compound  case  functional  remark  result
amorphous HfO2 after F-for-OH substitution at 6.7 nm⁻², from an initial OH coverage of 6.7 nm⁻²  reaction OH(surface) + 1/2 F2(g) → F(surface) + 1/2 O2(g) + 1/2 H2(g), in-plane supercell area: 1.20 nm2  r2SCAN+rVV10  not checked against measurements; a rebuilt layer, which a real surface needn't reach; one patch of a glass that a learned potential made  average ΔE of reaction over the coverage range from zero to the present coverage -0.71 eV
a-InGaZnO4 (low density, 5.24 g/cc)  O atom (bonded to 2 In and 1 Ga; 3.25 Å from the defect) at an O vacancy holding two H (charge 0; as two H on metals; the missing O was bonded to 2 Ga and 1 Zn; nearest metals Zn at 1.7 Å, Ga at 2.0 Å, Ga at 2.7 Å, Zn at 2.8 Å and Zn at 3.5 Å)  r2SCAN  not checked against measurements; a learned potential made the glass; includes a lasting rearrangement of the glass; with the core hole its sign may differ  initial-state oxygen 1s core-electron binding energy minus its mean value in the film without defects 0.23 eV; O 1s binding energy shift without final-state effects, relative to the same atom in the absence of the defect 0.04 eV
Sr3Ti2O7 in the Ruddlesden-Popper structure with 2 substitutional Ba on the Sr sublattice per 2-formula-unit cell  lowest arrangement found, stress-free, space group I4/mmm, the ideal Ruddlesden-Popper cell's axes a ≤ b  LDA  the same calculation in PBEsol on the r2SCAN+rVV10 structure missed its lab check  a-axis high-frequency permittivity ε∞ 5.67; ion-clamped dielectric constant along b 5.67; optical permittivity ε∞ along c 5.35
the reaction Mo(CH3C(CH2)(CH3)N)((CH3)3CN)* → Mo((CH3)3CN)* + CH3C(CH2)(CH3)N* on Si-terminated hexagonal MoSi2(10-11)  -  optB88-vdW//rev-vdW-DF2  this method puts whole depositions too far uphill  reaction energy with each species adsorbed separately 0.15 eV
GeHF2Cl → GeHFCl + F (gas phase)  -  B2GP-PLYP-D3(BJ)//ωB97X-D3(BJ)  not checked against measurements  energy required to break the bond at T = 0 K 5.38 eV
amorphous multicomponent oxide with In, Ga and Zn cations in a mole ratio of 10:1:1  In atom (neighbours O at 2.04, 2.13, 2.19 and 2.38 Å; H at 1.73 Å; nearest metal Zn at 3.15 Å; 1.73 Å from the defect) at interstitial H (charge -1; as H on metal; nearest metals In at 1.7 Å, In at 2.2 Å, Zn at 2.3 Å, Zn at 3.4 Å and In at 3.5 Å)  HSE06 ΔSCF on r2SCAN geometries  not checked against measurements; a learned potential made the glass; usually not the lowest form at this charge; includes a lasting rearrangement of the glass; without the cell's charged background, about 0.2 eV higher per unit of positive charge  ΔEB(In 3d) with respect to the pristine-film In average 0.21 eV
amorphous multicomponent oxide with In, Ga and Zn cations in a mole ratio of 5:1:3  In atom (bonded to 6 O; 3.31 Å from the defect) at an O vacancy (charge +2; the missing O was bonded to 2 In, 1 Ga and 1 Zn; nearest metals In at 2.3 Å, In at 2.3 Å, Zn at 2.5 Å, Ga at 2.9 Å and In at 3.3 Å)  r2SCAN  not checked against measurements; a learned potential made the glass; the structure isn't a minimum in HSE06; includes a lasting rearrangement of the glass; without the cell's charged background, about 0.2 eV higher per unit of positive charge; with the core hole its sign may differ  initial-state indium 1s core-electron binding energy minus its mean value in the film without defects 0.06 eV; In 1s binding energy shift without final-state effects, relative to the same atom in the absence of the defect 0.21 eV
the gas-phase dissociation mmp⁻ → CH3OCH2C(O)CH3⁻ + CH3  parent molecule: 1-methoxy-2-methyl-2-propoxyl radical  ωB97M-V//ωB97X-D3(BJ)  not checked against measurements  dissociation energy at 0 K 2.84 eV
the reaction Al(CH3)* → Al* + CH3* on Rh(111)  -  rev-vdW-DF2  -  TS Al···C distance (bond cleavage) 2.65 Å; imaginary frequency of the transition state (magnitude, rigid slab) 134 cm-1; net adsorbate charge at the transition state from Bader analysis 1.04 e; zero-point energy correction to the forward activation energy -0.03 eV
gas-phase dissociative electron attachment e⁻ + c-C4H2F4 → C4H2F3 (SMILES F[C]1C=CC1(F)F) + F⁻  parent molecule: 3,3,4,4-tetrafluorocyclobutene  B2GP-PLYP-D3(BJ)//ωB97X-D3(BJ)  not checked against measurements  thermochemical threshold at 0 K 1.50 eV
gaseous C2HF3  name: trifluoroethylene  ωB97X-D3(BJ)  -  shortest C–F bond length 1.320 Å; longest C–F bond distance 1.341 Å; bond length between C and H 1.080 Å; d(C–C) 1.320 Å
otherwise clean Si(001)-2×1, calculated in a cell of four dimers  reaction H* + H* → H2(g) (recombinative desorption) at neighbouring atoms of two dimers in one row (Si-H and Si-H), 1.18 nm² cell  transition-state theory on RPBE//r2SCAN+rVV10  r2SCAN+rVV10 missed its lab check on barriers; a bare dimer is flat rather than buckled in some state; a state with two lone dangling bonds may have a lower, spin-polarized form; an unconfirmed saddle  base-10 logarithm of the barrier-crossing rate constant in s⁻¹ at 400 °C -0.8; base-10 logarithm of the barrier-crossing rate constant in s⁻¹ at 600 °C 2.7; base-10 logarithm of the barrier-crossing rate constant in s⁻¹ at 800 °C 4.9; base-10 logarithm of the barrier-crossing rate constant in s⁻¹ at 1000 °C 6.4
amorphous Al2O3 with 7.2 OH per nm²  reaction O-H* + WCl5 → O-WCl4* + HCl, 1.11 nm² cell, gas at 10 Pa  transition-state theory on optB88-vdW//r2SCAN+rVV10  r2SCAN+rVV10 missed its lab check on sticking probabilities; a lower path may exist; one patch of a glass that a learned potential made; the slab has a lower form; with estimated vibrations  lg(k_rev/s⁻¹), T = 250 °C 5.7; log10 of the reactive uptake coefficient at 250 °C 0.0
tetragonal (P42/nmc) Hf0.5Zr0.5O2 co-doped with 6.25 at.% La and 6.25 at.% Ta (cation basis)  zero pressure, one Hf14Zr14La2Ta2O64 SQS  r2SCAN+rVV10  -  Z*(La), mean 4.27 e; Z*(Hf), mean 5.30 e; Z*(Zr), mean 5.41 e; Z*(Ta), mean 6.10 e; Z*(O), mean -2.67 e
amorphous multicomponent oxide with In, Ga and Zn cations in a mole ratio of 2:1:1  O atom (bonded to 2 In and 1 Ga; 3.16 Å from the defect) at an O vacancy (charge 0; the missing O was bonded to 1 In, 1 Ga and 2 Zn; nearest metals In at 1.5 Å, Ga at 1.8 Å, Zn at 1.8 Å, Zn at 2.8 Å and Ga at 3.7 Å)  HSE06 on r2SCAN geometries  such values missed their lab check; a learned potential made the glass  ¹⁷O NMR quadrupolar coupling parameter C_Q 4.78 MHz
amorphous multicomponent oxide with In, Ga and Zn cations in a mole ratio of 4:1:1  In atom (bonded to 5 O; 2.72 Å from the defect) at interstitial H (charge +1; as a hydroxyl; nearest metals Ga at 2.4 Å, In at 2.7 Å, In at 2.7 Å, Ga at 2.9 Å and Ga at 3.1 Å)  HSE06 on r2SCAN geometries  such values missed their lab check, which had only other elements; a learned potential made the glass  QCC C_Q for In-115 -139 MHz